First-principles data

Q: What does ωB97X-D3(BJ) give for the reactant complex of the gas-phase oxidative addition Ir(EtCp) + SiH2Cl2 → IrH(SiHCl2)(EtCp) (triplet)?
A: The Si–H distance (bond broken in the reaction) is 1.48 angstrom, the Mayer bond order of the Si–H bond broken in the reaction is 0.90, the distance between the Ir and Si atoms that become bonded in the reaction is 2.54 angstrom, the Mayer bond order (MBO) of the Ir–Si bond created during the reaction is 0.57, the distance between the Ir and H atoms that become bonded in the reaction is 2.91 angstrom and the Mayer bond order (MBO) of the Ir–H bond created during the reaction is 0.03.